Calculated properties

r²SCAN ΔSCF on r²SCAN+rVV10 geometries predicts that an N atom (in C8H24N4Ta; bonded to 2 C and Ta; N-C 1.44 Å, N-Ta 2.07 Å) of reacted Ta(NMe2)5 (split into C8H24N4Ta (on Ru) and C2H6N (on Ru)) on bare Ru(0001) (coverage 0.99 per nm²) (remark: not checked against measurements; other products may be lower) has an initial-state part of the N 1s shift (relative to N bonded to 2 C and Ta in gaseous Ta(NMe2)5, a mean over 5 such atoms, after adding the adsorbate-free surface's work function) of 1.75 eV.

r²SCAN ΔSCF on r²SCAN+rVV10 geometries predicts that an N atom (in C8H24N4Ta; bonded to 2 C and Ta; one of 2 alike) of the adsorbed product of the step Ta(NMe2)5 → Ta(NMe2)4* + NMe2* on Ir(111) (clean surface) (at a coverage of 0.98/nm²) (remark: not checked against measurements; the product may have lower forms) has an initial-state part of the N 1s shift (relative to N bonded to 2 C and Ta in gaseous Ta(NMe2)5, a mean over 5 such atoms, after adding the adsorbate-free surface's work function) of 2.36 eV.

r²SCAN ΔSCF on r²SCAN+rVV10 geometries gives an N atom (in C6H18N3Ta; bonded to 2 C and Ta; N-C 1.44 to 1.45 Å, N-Ta 2.04 Å) of the adsorbed product of the step O-H* + O-Ta(NMe2)4* → (O)2Ta(NMe2)3* + HNMe2 (earlier: Ta(NMe2)5 binds at O-H and loses NMe2 as HNMe2) on hydroxylated hexagonal La2O3(0001), with 10.0 OH per nm² (coverage 0.83 per nm²) (remark: not checked against measurements; one of several forms of this termination; the surface is metastable, as it has a lower form; the product may have lower forms) an initial-state part of the N 1s shift (relative to N bonded to 2 C and Ta in gaseous Ta(NMe2)5, a mean over 5 such atoms) of -0.89 eV.

r²SCAN ΔSCF on r²SCAN+rVV10 geometries gives an N atom (bonded to 2 C and Hf, and to Ta of the surface; N-C 1.47 to 1.49 Å, N-Hf 2.28 Å, N-surface Ta 2.32 Å; one of 2 alike) of intact adsorbed Hf(NEtMe)4 on clean, distorted cubic TaN(100) surface (at a coverage of 0.65/nm²) (remark: its lab check passed, but had no case like this; the thin slab distorts; the surface is metastable, as it has a lower form; the slab is probably too thin, so it may be 0.4 eV off) an initial-state part of the N 1s shift (relative to the substrate's own line) of -0.41 eV.